Simulation summary

Sc4CS2(201) surface (Cmmm) by r2SCAN => surface formation energy 0.82 J/m2
pyrochlore yttrium hafnate by r2SCAN, without spin-orbit coupling, over all directions => CBM effective mass 0.72 m_0
In2CaN2 (R-3m) by r2SCAN => net magnetization 0.00 μB per atom
Sc6GeSe5 (C2/m) by PBEsol => elastic shear modulus 49 GPa, Young modulus 125 GPa
corundum-type V2O3 (R-3c), (11-20) surface by r2SCAN => surface formation energy 1.50 J/m2
K2MnCr2S6 (C2/m) by r2SCAN => E_f -1.17 eV per atom
MgBi3O6 (R-3) by r2SCAN => spectral bandwidth of optical hyperbolicity 0.00 eV, CIELAB chroma C*_ab 6, color coordinate L* 45, CIELAB a* 3, CIE 1976 colour parameter b* -5, lowest plasma energy ħω_p over all polarisations 0.33 eV
Ti2GaC MAX phase (P63/mmc) by linear response in r2SCAN => EPC constant λ 0.19